At the RPBE//rev-vdW-DF2 level, adsorbed atomic Cl on Si-terminated CoSi<sub>2</sub>(111) precovered with PF<sub>3</sub> at 1.8 × 10¹⁴ cm⁻² (supercell area of 1.12 nm²) (remark: the same calculation in rev-vdW-DF2 missed its lab check on clean surfaces) shows a binding energy to the surface (negative if bound) of -2.74 eV and a ΔΔE_ads vs. clean surface (positive = weaker binding) of 0.01 eV.